Calculated properties

According to DFT (PBE), monoclinic Y4Sc2InGaN8 (#8) (remark: doubtful: it includes the strain energy of another functional's geometry) has a formation energy referenced to the C2/m phases of Y2ScInN4 and Y2ScGaN4 of 2.937 meV/atom.